Simulation summary

Q: What does DFT-r2SCAN give for W2Nb2Ta in Cmcm?
A: The real part of the relative permittivity at 633 nm is -3.2 and the imaginary part of the relative permittivity at 633 nm is 22.

Q: What does r2SCAN+rVV10 give for NiNb2SeS4 in Cmcm?
A: The optical reflectivity R at 450 nm is 38 %, the optical reflectivity R at 550 nm is 38 %, the optical reflectivity R at 633 nm is 43 % and the optical reflectivity R at 650 nm is 43 %.

Task: estimate the DFT-r2SCAN result for RuCo2La6 in C2/m.
Answer: net spin moment 0.00 Bohr magnetons per atom

Q: What does r2SCAN+rVV10 give for Cu2KIBrCl in P21/m?
A: The energy above the convex hull is 8 meV atom⁻¹, the atomization energy per atom is 3.18 eV per atom, the crystallographic density Dx is 4.40 g/cm³ and the DFT+SOC formation energy is -0.932 eV per atom.

Q: What does DFT-r2SCAN give for Sr4PdPt3 in Pmm2?
A: The DOS(EF) (with SOC) is 0.16 per eV per atom.

Q: What does DFT-r2SCAN give for PdY4PSe2 in P2/m?
A: The orbital-resolved DOS at EF for Y 4d (eV⁻¹ per Y atom) is 0.82, the orbital-resolved DOS at EF for Pd 4d (eV⁻¹ per Pd atom) is 0.12, the orbital-resolved DOS at EF for P 3p (eV⁻¹ per P atom) is 0.079 and the orbital-resolved DOS at EF for Se 4p (eV⁻¹ per Se atom) is 0.053.

Q: What does DFT-r2SCAN give for RuCoLa6Ca2 in Fm-3m?
A: The absorption cross section per unit volume of a small sphere in water from 400 to 700 nm is 20 μm²/μm³ and the absorption cross section per unit volume of a small sphere in water from 700 to 1350 nm is 6.6 μm²/μm³.

Task: estimate the r2SCAN+rVV10 shifted to the HSE06 gap result for WNa2S4 in I-42m.
Answer: calculated absorption onset relative to the band gap 0.11 eV, threshold energy for direct absorption of 10 per micrometer 2.60 eV, α_dir(589 nm) 0.63 per μm and maximum theoretical PV efficiency for a 0.5-micrometer-thick absorber (direct absorption only) 19.1 %

Q: What does r2SCAN+U+rVV10 give for VRb2I5Br in Fmm2?
A: The Vzz(Rb) is 1.06 ×10²¹ V/m², the Rb quadrupolar asymmetry parameter ηQ is 0.29, the modulus of the rubidium nuclear quadrupole coupling e²Qq/h is 3.43 MHz, the highest-frequency Rb NQR line is 1.74 MHz, the Vzz(V) is -6.61 ×10²¹ V/m² and the V quadrupolar asymmetry parameter ηQ is 0.29.

Q: What does DFT-r2SCAN give for Ca2ZrTiN4 in P2/m?
A: The heat of formation is -1.66 eV per atom.

Task: estimate the DFT-r2SCAN result for Ru12Ca2P7 in P-6.
Answer: optical reflectivity R at 450 nm 50 %, optical reflectivity R at 550 nm 52 %, optical reflectivity R at 633 nm 55 % and optical reflectivity R at 650 nm 55 %

Q: What does DFT-r2SCAN give for In2Sr8Ge in C2/m?
A: The net spin moment is 0.18 Bohr magnetons per atom.

Q: What does DFT-r2SCAN give for Pa4Li3RbO12 in Im-3?
A: The electron effective mass m* is 5.40 m_e.

Task: estimate the DFT-r2SCAN result for Mo2PbCaO8 in P-3m1.
Answer: electron eff. mass (ab plane) 1.2 m_e and electron effective mass me* along the c direction 16 m_e

Task: estimate the DFT-r2SCAN result for KEr2Cu3Se5 in Cmcm.
Answer: barycentre of the filled part of the Se 4p band referenced to the valence band edge Ev -3.28 eV

Task: estimate the DFT-r2SCAN result for IrRh3Ca2Sb4 in P-4m2.
Answer: mean net atomic charge of Ca from Bader analysis 1.45 e, mean net atomic charge of Rh from Bader analysis -0.85 e, mean net atomic charge of Ir from Bader analysis -0.96 e and mean net atomic charge of Sb from Bader analysis 0.15 e

Q: What does DFT-r2SCAN give for Zn2AuHf in P4/mmm?
A: The L* is 77, the color coordinate a* is 4, the b* is 11 and the CIE 1976 a,b chroma is 11.

Q: What does DFT-r2SCAN give for SnGaAg6 in P4/mmm?
A: The wavelength of the dip in R(λ) is 470 nm and the reflectivity at the dip is 53 %.

Task: estimate the DFT-r2SCAN result for CuAgK2F6 in Fm-3m.
Answer: m*_DOS (electrons) 4.0 m_e, effective density of states in the conduction band at 300 K 2e+20 per cm³, separation between the lowest conduction band and the next one of the same spin 0.50 eV, hole mass 0.87 m_e, density-of-states mass md* for holes 5.8 m_e and valence band effective density of states Nv at 300 K 3.5e+20 per cm³

Task: estimate the r2SCAN+U result for Sr8Fe2Ru2O13 in C2/m.
Answer: me* at 13° from c 4.3 m_e and effective mass of conduction electrons along a direction inclined 13° to the reciprocal lattice vector a* 12 m_e

Task: estimate the DFT-r2SCAN result for rhombohedral Co17Th2.
Answer: magnetic moment at the Th site -0.38 Bohr magnetons

Task: estimate the r2SCAN+U+rVV10 result for V2MgI6 in C2/m.
Answer: shortest V–I distance 2.86 Å and shortest Mg–I distance 2.91 Å

Task: estimate the DFT-r2SCAN result for Sc3Rh2Ge3 in Cmcm.
Answer: ρ × λ (worst axis) 42.5 ×10⁻¹⁶ Ω m²

Task: estimate the DFT-HSE06 result for CuVO3 in Im-3.
Answer: calculated energy band gap 0.82 eV

Q: What does r2SCAN shifted to the HSE06 gap with spin–orbit coupling give for Na2LaBiS4 in P2/m?
A: The refractive index nearly perpendicular to (100) at a wavelength of 589 nm is 2.74, the index of refraction at 589 nm for light polarized 5° from the c-axis is 2.99 and the real part of the refractive index for E ∥ b at 589 nm is 3.06.

Q: What does DFT-HSE06 give for K2Se2O5 in P1?
A: The calculated lowest direct bandgap is 5.17 eV and the calculated Eg^SOC is 4.86 eV.

Q: What does DFT-r2SCAN give for Fe6ZrGe6 in P6/mmm?
A: The Vzz(Zr) is -3.37 ×10²¹ V/m², the Zr quadrupolar asymmetry parameter ηQ is 0.00, the modulus of the zirconium nuclear quadrupole coupling e²Qq/h is 14.3 MHz, the highest-frequency Zr NQR line is 4.30 MHz, the Vzz(Fe) is -3.01 ×10²¹ V/m² and the Fe quadrupolar asymmetry parameter ηQ is 0.88.

Task: estimate the r2SCAN+rVV10 result for Cu2SrBaSb2 in P-3m1.
Answer: real part of the relative permittivity at 633 nm 16 and imaginary part of the relative permittivity at 633 nm 19

Task: estimate the DFT-r2SCAN result for BeSiP2 in I-42d.
Answer: mean net atomic charge of Be from Bader analysis 1.60 e, mean net atomic charge of Si from Bader analysis 2.14 e and mean net atomic charge of P from Bader analysis -1.87 e

Task: estimate the DFT-r2SCAN result for Al2SrGe2O8 in C2/c.
Answer: energy above the convex hull 12 meV atom⁻¹, atomization energy per atom 5.70 eV per atom and crystallographic density Dx 3.66 g/cm³

Task: estimate the DFT-r2SCAN result for IrFeTaTi in F-43m.
Answer: shortest Ta–Fe distance 2.68 Å, shortest Ti–Fe distance 2.68 Å and shortest Ti–Ir distance 2.68 Å

Q: What does DFT-r2SCAN give for LiKCsH3 in P21/m?
A: The mean atoms-in-molecules (AIM) basin volume for Cs is 40.6 Å^3, the mean atoms-in-molecules (AIM) basin volume for K is 23.7 Å^3, the mean atoms-in-molecules (AIM) basin volume for Li is 4.2 Å^3 and the mean atoms-in-molecules (AIM) basin volume for H is 20.3 Å^3.